Computed values

Crystal  Space group  Case  Method  Remark  Result
orthorhombic GeO  No. 44  nanosheet, 2 layers  r2SCAN+rVV10  -  average nearest-neighbor distance ⟨d_NN⟩ 1.933 Å; thickness between the outermost atoms 8.830 Å; average layer-to-layer distance 6.515 Å
Y3PtIn5  P-62m  (10-10) surface, 6.4 Å film  r2SCAN meta-GGA  -  average nearest-neighbor distance ⟨d_NN⟩ 2.900 Å; vertical distance between the film's topmost and bottommost nuclei 4.978 Å; min. internuclear distance 2.811 Å
orthorhombic Cu-In compound Cu2In(001)  No. 63  6.4 Å film  r2SCAN meta-GGA  -  average nearest-neighbor distance ⟨d_NN⟩ 2.583 Å; vertical distance between the film's topmost and bottommost nuclei 4.917 Å; min. internuclear distance 2.497 Å
CaPtGe  P213  (001) surface, 9.6 Å film  r2SCAN meta-GGA  -  average nearest-neighbor distance ⟨d_NN⟩ 2.584 Å; vertical distance between the film's topmost and bottommost nuclei 8.898 Å; min. internuclear distance 2.366 Å
orthorhombic Ti-Co-Cu compound Ti6CoCu5(010)  No. 35  12.9 Å film  r2SCAN meta-GGA  -  average nearest-neighbor distance ⟨d_NN⟩ 2.472 Å; vertical distance between the film's topmost and bottommost nuclei 10.80 Å; min. internuclear distance 2.226 Å
ruthenium platinum phosphide RuPtP  -  film with its surfaces parallel to the (110) planes, about 8 Å thick, with Ir for the outermost Pt  GGA-PBEsol  -  average nearest-neighbor distance ⟨d_NN⟩ 2.347 Å; thickness between the outermost atoms 5.843 Å; nearest-neighbor distance between a substituted site and the rest of the film 2.314 Å
La2Ni2In  P4/mbm  (100) surface, 11.3 Å film  r2SCAN meta-GGA  -  average nearest-neighbor distance ⟨d_NN⟩ 2.692 Å; vertical distance between the film's topmost and bottommost nuclei 10.31 Å; min. internuclear distance 2.426 Å
monoclinic iron silicide Fe3Si4(010)  No. 12  5.4 Å film  r2SCAN meta-GGA  doubtful  average nearest-neighbor distance ⟨d_NN⟩ 2.303 Å; vertical distance between the film's topmost and bottommost nuclei 3.844 Å; min. internuclear distance 2.267 Å
CaFeO2Cl  C2/m  (100) surface, 9.4 Å film  r2SCAN meta-GGA  not the ground state  average nearest-neighbor distance ⟨d_NN⟩ 2.119 Å; vertical distance between the film's topmost and bottommost nuclei 8.876 Å; min. internuclear distance 1.731 Å
Ac4CoCl5  Immm  (100) surface, 8.0 Å film  r2SCAN meta-GGA  -  average nearest-neighbor distance ⟨d_NN⟩ 2.860 Å; vertical distance between the film's topmost and bottommost nuclei 6.678 Å; min. internuclear distance 2.581 Å
Cd4HgS3Se2  R3m  (010) surface, 4.2 Å film  r2SCAN meta-GGA  -  average nearest-neighbor distance ⟨d_NN⟩ 2.502 Å; vertical distance between the film's topmost and bottommost nuclei 2.736 Å; min. internuclear distance 2.456 Å
ZrMn2B2  I4/mmm  (100) surface, 11.8 Å film  r2SCAN meta-GGA  -  average nearest-neighbor distance ⟨d_NN⟩ 2.102 Å; vertical distance between the film's topmost and bottommost nuclei 10.75 Å; min. internuclear distance 1.659 Å
CdZn2O3  I4/mmm  (110) surface, 4.5 Å film  r2SCAN meta-GGA  -  average nearest-neighbor distance ⟨d_NN⟩ 2.122 Å; vertical distance between the film's topmost and bottommost nuclei 2.528 Å; min. internuclear distance 2.065 Å
orthorhombic cobalt silicide Co3Si(010)  No. 63  3.7 Å film  GGA-PBEsol  -  average nearest-neighbor distance ⟨d_NN⟩ 2.339 Å; vertical distance between the film's topmost and bottommost nuclei 1.970 Å; min. internuclear distance 2.333 Å
tetragonal Nb-Cu-Zn compound NbCu2Zn3(110)  No. 123  4.0 Å film  r2SCAN meta-GGA  -  average nearest-neighbor distance ⟨d_NN⟩ 2.529 Å; vertical distance between the film's topmost and bottommost nuclei 2.151 Å; min. internuclear distance 2.481 Å
Fe2CoPtNi2  P4mm  (110) surface, 7.3 Å film  GGA-PBEsol  -  average nearest-neighbor distance ⟨d_NN⟩ 2.425 Å; vertical distance between the film's topmost and bottommost nuclei 5.692 Å; min. internuclear distance 2.380 Å